Simulation summary

LiBiV2O7 in C2
functional: PBEsol
remark: doubtful
electron effective mass: 1.95 m_e

TiO2(B) in C2/m, +1.5% biaxial strain in the (001) plane
functional: LDA
remark: doubtful
electron effective mass: 2.32 m_e
measured: unstrained TiO2 (anatase, I41/amd): electron mass = 1 m_e (smallest effective mass, slightly oxygen-deficient)

Ge2N2O in Cmc21, -1.5% uniaxial strain along [001], other dimensions held
functional: GLLB-SC
electron effective mass: 0.34 m_e

Ba2ZnGe2O7 in P-421m
functional: r2SCAN
electron effective mass: 0.39 m_e

Hg3Al2S6 in R3
functional: PBE
electron effective mass: 0.20 m_e

BiSbSe2Te in P2/m
functional: PBE+D3(BJ)
electron effective mass: 0.12 m_e

Mg3STe2 in I-4m2
functional: LDA
electron effective mass: 0.20 m_e

WO3 in P4/nmm, -0.75% biaxial strain in the (001) plane
functional: LDA
remark: doubtful
electron effective mass: 0.24 m_e
measured: unstrained WO3 (P21/c): electron mass = 0.9 m_e (298 K, approximate value)

ordered BaZr0.5Ti0.5O3 in P4/mmm
functional: PBE
electron effective mass: 0.64 m_e

CdSnO2 in P4/nmm, at 2 GPa
functional: rVV10
electron effective mass: 0.61 m_e

scheelite strontium tungstate
functional: PBEsol
electron effective mass: 2.92 m_e

Al4SbAs3 in P-43m, -3% uniaxial strain along [001]
functional: PBEsol+D3(BJ)
electron effective mass: 0.17 m_e

GeTiO3 in Amm2
functional: LDA
remark: doubtful
electron effective mass: 1.31 m_e

w-BN in P63mc
functional: PBE
electron effective mass: 0.42 m_e

AlB2N3 in Cmc21, at a pressure of 12 GPa
functional: optB88-vdW
electron effective mass: 0.90 m_e

HfZrSn2Se8 in C2, -3% biaxial strain in the (010) plane
functional: r2SCAN
electron effective mass: 0.55 m_e